DFT results

Compound	Symmetry	System	Functional	Remark	Result
reaction Mo((CH3)3CNH)N* → Mo((CH3)3CN)N* + H* on Mo/N-terminated β-Mo2N(001)	-	-	rev-vdW-DF2	this method missed its lab check	forward barrier Ea,fwd, referenced to the adsorbed reactant 1.03 eV
NiAl (nickel monoaluminide)	Pm-3m, #221	freestanding 1.07-nm-thick (111)-oriented thin film, 13 atomic layers, both faces Al-terminated, 300 K, current along [1-21]	PBEsol on rescaled r2SCAN geometries	not checked against measurements	conductance per unit width in the ballistic limit (Fermi energy shifted by -0.2 eV) 11.1 G₀/nm; conductance per unit width in the ballistic limit (Fermi energy shifted by -0.1 eV) 10.3 G₀/nm; conductance per unit width in the ballistic limit (Fermi energy shifted by +0.1 eV) 10.6 G₀/nm; conductance per unit width in the ballistic limit (Fermi energy shifted by +0.2 eV) 11.7 G₀/nm
aqueous cleavage of the Si-As bond of Si(OH)3-AsH2 (a cluster model of arsenic-doped silicon) by water	-	3 further explicit waters, in pure water, associative path	ωB97M-V/C-PCM//B3LYP-D4	this method missed its lab check	Gibbs energy of activation at 25 °C taken as the largest increase from the reactants or any preceding minimum 72.8 kJ mol⁻¹; log10(k_Eyring/s⁻¹) per bond at 25 °C in pure water 0.0
the Ti adatom on Al-terminated D022 Al3Ti(001)	-	ideal cut, lowest-energy termination	RPBE + transition-state theory with r2SCAN vibrations	the same calculation in r2SCAN missed its lab check on pure metals' adatoms; its lowest form is Ti on Al's site plus Al adatom; uses lower magnetic states in which it wasn't relaxed	base-10 logarithm of the defect diffusion coefficient (cm²/s) at 300 °C -16.4; log10 of the surface-layer thickness–diffusivity product for mass transport (δD, cm^3 s^-1), 100 °C, at exact stoichiometry -51.2; log10 of the surface-layer thickness–diffusivity product for mass transport (δD, cm^3 s^-1), 300 °C, at exact stoichiometry -36.4; log10 of the surface-layer thickness–diffusivity product for mass transport (δD, cm^3 s^-1), 400 °C, at exact stoichiometry -32.2
amorphous In-Zn oxide (In:Zn = 1:5)	-	O atom (bonded to 1 In and 3 Zn; 3.51 Å from the defect) at an O vacancy holding one H (charge -1; as H on metal; the missing O was bonded to 4 Zn; nearest metals Zn at 1.8 Å, Zn at 1.9 Å, Zn at 2.4 Å, Zn at 2.6 Å and Zn at 3.2 Å)	LAK on r2SCAN geometries	such values missed their lab check; a learned potential made the glass; it may ionize in a larger cell; metals trap two of the electrons, and in HSE06 such forms are almost never as stable as charge +1	¹⁷O C_Q 2.90 MHz
clean TiN(100)	-	reaction [C4H9S]* + MoOF4 → F* + [C4H9S]MoOF3* at a full inhibitor layer of butanethiol (bound by BuSH → C4H9S* + ½ H2; 5.6 per nm²), less one molecule per cell,, 1.78 nm² cell, gas at 10 Pa	transition-state theory on rev-vdW-DF2//r2SCAN+rVV10	not checked against measurements; from a constrained structure, not a true saddle; the adsorbed precursor is ionized, so this holds only at about one per cell; the rate leaves out the wait in a deeper state, so may be far too fast; the reference layer relaxed to a lower form; the top may be a constrained point on the way into the layer; with estimated vibrations	log10 of the rate constant from the adsorbed state in s⁻¹ at 400 °C 7.6
initially bare amorphous InGaZnO4, after adsorbing 15.5 H per nm²	-	1.16 nm² cell	r2SCAN+rVV10	a rebuilt layer, which a real surface needn't reach; electrons probably enter the slab's conduction band, so it's sensitive to the cell and method; one patch of a glass that a learned potential made	avg. Bader partial charge prior to modification, surface O binding 1 added H -1.27 e; mean Bader charge of surface O bonded to 1 added H, after modification -1.29 e; mean length of the intact back bonds to Ga, In, Zn before the modification (surface O bonded to 1 H of the added atoms) 1.940 Å; mean length of the intact back bonds to Ga, In, Zn after the modification (surface O bonded to 1 H of the added atoms) 2.043 Å
substrate-free HfO2 film with a thickness of 6 cation layers, cut parallel to the (100) plane of the polar Pca21 crystal	-	polar axis c, 1×2 cell, bare, doped with 2 La for Hf and 1 O vacancy per 51 Å² cell, dopants in the second cation layer	r2SCAN on r2SCAN+rVV10 geometries	not checked against measurements; includes a move of the O vacancy to the surface	La solution energy with hexagonal La2O3 as reactant and monoclinic HfO2 as product 0.594 eV per La; Δ(E_vac,near − E_vac,far) on doping (faces near to and far from the dopants) -0.07 eV